When ZrVGe [I4/mmm, tetragonal] is calculated with DFT-HSE06, the lowest Γ-point phonon frequency excluding acoustic modes (imaginary reported as negative) is 129.0 1/cm.
When Sc3Se2S [Immm] (-1% uniaxial strain along [001]) is calculated with DFT-PBEsol, the lowest Γ-point phonon frequency excluding acoustic modes (imaginary reported as negative) is 83.48 1/cm.